When a (10-10) slab of WAl5 (P6_322) (8.4 Å thick film) is calculated with LDA, the average DOS within approximately ±0.2 eV of the Fermi level is 0.494 states/eV per atom.
We ran PBEsol on a (100) slab of PdNiGe2 (Pmn2_1) (3.6 Å thick film) and found that its average DOS within approximately ±0.2 eV of the Fermi level is 0.607 states/eV per atom.
When a (001) slab of rock-salt NiO (8.4 Å thick film) is calculated with revPBE (remark: not the ground state), the average DOS within approximately ±0.2 eV of the Fermi level is 0.446 states/eV per atom and the largest single-site spin moment (m_max) is 1.539 μB.
When TaMoSe4 (Cm) is calculated with optB88-vdW, the average DOS within approximately ±0.2 eV of the Fermi level is 0.536 states/eV per atom.
We ran PBE on a (100) slab of NbW2 (I4/mmm) (8.0 Å thick film) and found that its average DOS within approximately ±0.2 eV of the Fermi level is 1.062 states/eV per atom.
We ran PBEsol on the (100) surface of Ta2W (Fmmm) (6.4 Å film) and found that its average DOS within approximately ±0.2 eV of the Fermi level is 1.435 states/eV per atom.
When a (110) slab of zinc-blende TaC (5.1 Å thick film) is calculated with revPBE, the average DOS within approximately ±0.2 eV of the Fermi level is 0.259 states/eV per atom.
When a (110) slab of ScTaGa2As2 (F222) (8.8 Å thick film) is calculated with PBEsol, the average DOS within approximately ±0.2 eV of the Fermi level is 0.280 states/eV per atom.